Pd4AuIn (space group C2/m), at 9 GPa by vdW-DF-cx -> near-Fermi-level density of states (DOS, window half-width ≈ 0.2 eV) 0.464 states/eV per atom
tetragonal CaCu2SiSe4 (space group I-42m) by PBEsol -> cell volume per atom 22.6 Å³/atom
tetragonal carborundum (SiC) (space group P42/mnm), -3% [100] uniaxial strain, lateral dimensions fixed by Tersoff (force field) -> E(ε) − E(0) 12.32 meV atom⁻¹, axial stress under uniaxial loading (tensile positive) -12.65 GPa
Sr3PbTe4 (space group P4/mmm) by PBEsol -> computed electronic band gap 1.31 eV